* thermal ALD of Co on Co(0001) from CoH(PF3)4, then CH3CH(CH3)OH, doses: 10 Pa for 2 s then 100 Pa for 10 s, with 5 s purges: a mean-field microkinetic model on RPBE//rev-vdW-DF2 (worse than guessing on published processes) (remark: this model missed its lab check; saturation is unsure, as dense layers rebuild the surface; no growth of Co; that may be false, as this functional puts deposition too far uphill) net areal density of Co atoms added per cycle at 100 °C 0.00 atoms/nm², net areal density of Co atoms added per cycle at 200 °C 0.00 atoms/nm², net areal density of Co atoms added per cycle at 300 °C 0.00 atoms/nm², net areal density of Co atoms added per cycle at 400 °C 0.00 atoms/nm²
* CoSi$_2$ film grown by thermal ALD from sequential Co(CH$_2$CHCH$_2$)(CO)$_3$ and SiH$_3$Cl exposures, in that order, on Si-terminated CoSi$_2$(111), doses: 10 Pa for 2 s then 100 Pa for 10 s, with 5 s purges: a mean-field microkinetic model on optB88-vdW//rev-vdW-DF2 (worse than guessing on published processes) (remark: this model missed its lab check; growth from the precursor alone may be false; the model has no sink for the precursor's carbon, so any that stays limits growth; some by-products' volatility is assumed; saturation is unsure, as dense layers rebuild the surface; unlimited, CVD-like growth from an endless supply of gas, with solid C favoured; the amount may depend on the film's assumed reach) net areal density of Co atoms added per cycle at 400 °C 24 atoms/nm², net areal density of Si atoms added per cycle at 400 °C 49 atoms/nm²